Simulation summary

ordered Cs0.5K1.5TlBr3 (No. 12) was studied in r2SCAN+rVV10, where its nearest neighbours (K–Br) equals 3.20 Å, its nearest neighbours (Tl–Br) equals 3.30 Å and its nearest neighbours (Cs–Br) equals 3.49 Å.
Within DFT-r2SCAN, Na2AuF8 (No. 12) is found to have a nearest neighbours (Au–F) of 1.90 Å, a nearest neighbours (F–F) of 2.00 Å and a nearest neighbours (Na–F) of 2.25 Å.
ordered Cs0.5Rb0.5OsO4 (No. 12) was studied in r2SCAN+rVV10, where its nearest neighbours (Os–O) equals 1.74 Å, its nearest neighbours (Rb–O) equals 2.82 Å and its nearest neighbours (Cs–O) equals 3.04 Å.
AgAtCl5 (No. 2) was studied in r2SCAN+rVV10, where its nearest neighbours (Ag–Cl) equals 2.43 Å and its nearest neighbours (At–Cl) equals 2.52 Å.
Within DFT-r2SCAN, TiTaCuAu (No. 99) is found to have a nearest neighbours (Ta–Cu) of 2.67 Å, a nearest neighbours (Cu–Au) of 2.70 Å and a nearest neighbours (Ti–Au) of 2.73 Å.
ZrTiZnIn (No. 99) was studied in DFT-r2SCAN, where its nearest neighbours (Ti–Zn) equals 2.78 Å, its nearest neighbours (Zr–Zn) equals 2.89 Å and its nearest neighbours (In–In) equals 3.01 Å.
Within DFT-r2SCAN, La6MgSi2 (No. 71) is found to have a nearest neighbours (Si–Si) of 2.40 Å, a nearest neighbours (La–Si) of 3.05 Å and a nearest neighbours (La–Mg) of 3.37 Å.
IrTe6I3 (No. 167) was studied in r2SCAN+rVV10, where its nearest neighbours (Ir–Te) equals 2.68 Å and its nearest neighbours (Te–I) equals 3.10 Å.
Within DFT-r2SCAN, Cs2Ag3CeF12 (C2) is found to have a nearest neighbours (Ag–F) of 2.07 Å, a nearest neighbours (Ce–F) of 2.16 Å and a nearest neighbours (Cs–F) of 3.04 Å.
Ti3V3Ga2 (No. 155) was studied in DFT-r2SCAN, where its nearest neighbours (Ti–V) equals 2.47 Å and its nearest neighbours (Ti–Ga) equals 2.74 Å.
Within DFT-r2SCAN, Ca2Cu(PO4)2 (No. 2) is found to have a nearest neighbours (P–O) of 1.53 Å, a nearest neighbours (Cu–O) of 1.94 Å and a nearest neighbours (Ca–O) of 2.34 Å.
Ba3GaI2 (No. 12) was studied in r2SCAN+rVV10, where its nearest neighbours (Ba–Ga) equals 3.28 Å and its nearest neighbours (Ba–I) equals 3.50 Å.
Within DFT-r2SCAN, BaSrRhO3 (C2/m) is found to have a nearest neighbours (Rh–O) of 1.95 Å, a nearest neighbours (Sr–O) of 2.52 Å and a nearest neighbours (Ba–O) of 2.61 Å.
Within DFT-r2SCAN, V2Ni2Rh (No. 12) is found to have a nearest neighbours (V–Ni) of 2.51 Å and a nearest neighbours (V–Rh) of 2.53 Å.
Within DFT-r2SCAN, Ba2Mg(BO3)2 (No. 166) is found to have a nearest neighbours (B–O) of 1.39 Å, a nearest neighbours (Mg–O) of 2.12 Å and a nearest neighbours (Ba–O) of 2.74 Å.
Within r2SCAN+rVV10, C14H10BrN3O3 (No. 1) is found to have a nearest neighbours (H–N) of 1.03 Å, a nearest neighbours (C–H) of 1.08 Å, a nearest neighbours (C–O) of 1.23 Å, a nearest neighbours (O–N) of 1.23 Å, a nearest neighbours (C–N) of 1.29 Å and a nearest neighbours (C–C) of 1.38 Å.
Within DFT-r2SCAN, UZrRh6 (No. 123) is found to have a nearest neighbours (Rh–Rh) of 2.75 Å, a nearest neighbours (U–Rh) of 2.77 Å and a nearest neighbours (Zr–Rh) of 2.79 Å.
Within r2SCAN+rVV10, BaSn2P2 (No. 166) is found to have a nearest neighbours (Sn–P) of 2.73 Å and a nearest neighbours (Ba–P) of 3.20 Å.
LiIn2AsSe2 (I-4m2) was studied in r2SCAN+rVV10, where its nearest neighbours (Li–Se) equals 2.52 Å and its nearest neighbours (In–As) equals 2.61 Å.
Within DFT-r2SCAN, Pd6PtAg (No. 123) is found to have a nearest neighbours (Pd–Pd) of 2.76 Å, a nearest neighbours (Pd–Pt) of 2.76 Å and a nearest neighbours (Pd–Ag) of 2.78 Å.
La2Ni4InSn3 (P-4m2) was studied in DFT-r2SCAN, where its nearest neighbours (Ni–Sn) equals 2.51 Å, its nearest neighbours (Ni–In) equals 2.60 Å and its nearest neighbours (La–Ni) equals 3.31 Å.
FrTl5Cl6 (No. 12) was studied in r2SCAN+rVV10, where its nearest neighbours (Tl–Cl) equals 3.06 Å and its nearest neighbours (Fr–Cl) equals 3.38 Å.
Within DFT-r2SCAN, BaLa2Ru (R3m) is found to have a nearest neighbours (La–Ru) of 2.85 Å and a nearest neighbours (Ba–La) of 4.23 Å.
Ti2Ni3Si (P63/mmc) was studied in DFT-r2SCAN, where its nearest neighbours (Ni–Si) equals 2.34 Å and its nearest neighbours (Ti–Ni) equals 2.70 Å.
Y5Pt4 (No. 62) was studied in DFT-r2SCAN, where its nearest neighbours (Pt–Pt) equals 2.76 Å and its nearest neighbours (Y–Pt) equals 2.82 Å.
Within r2SCAN+rVV10, C7H10N2O6 (No. 4) is found to have a nearest neighbours (H–O) of 0.97 Å, a nearest neighbours (H–N) of 1.02 Å, a nearest neighbours (C–H) of 1.07 Å and a nearest neighbours (C–O) of 1.22 Å.
La2SnAs (No. 63) was studied in r2SCAN+rVV10, where its nearest neighbours (La–As) equals 2.95 Å and its nearest neighbours (Sn–Sn) equals 3.01 Å.
Sc2Rh5GeSi2 (No. 127) was studied in DFT-r2SCAN, where its nearest neighbours (Rh–Si) equals 2.37 Å, its nearest neighbours (Sc–Si) equals 2.66 Å and its nearest neighbours (Rh–Ge) equals 2.67 Å.
Sr2AgZnN (No. 11) was studied in DFT-r2SCAN, where its nearest neighbours (Zn–N) equals 1.92 Å, its nearest neighbours (Sr–N) equals 2.54 Å and its nearest neighbours (Ag–Zn) equals 2.56 Å.
Within DFT-r2SCAN, Sc2GaB2 (Cmmm) is found to have a nearest neighbours (B–B) of 1.76 Å, a nearest neighbours (Sc–B) of 2.48 Å and a nearest neighbours (Ga–B) of 2.53 Å.
Within DFT-r2SCAN, Sm3MgAlS7 (No. 173) is found to have a nearest neighbours (Al–S) of 2.23 Å, a nearest neighbours (Mg–S) of 2.54 Å and a nearest neighbours (Sm–S) of 2.80 Å.
C14H11ClN2OS (No. 2) was studied in r2SCAN+rVV10, where its nearest neighbours (H–N) equals 1.02 Å, its nearest neighbours (C–H) equals 1.08 Å, its nearest neighbours (C–O) equals 1.23 Å, its nearest neighbours (C–N) equals 1.33 Å, its nearest neighbours (C–C) equals 1.38 Å and its nearest neighbours (C–S) equals 1.68 Å.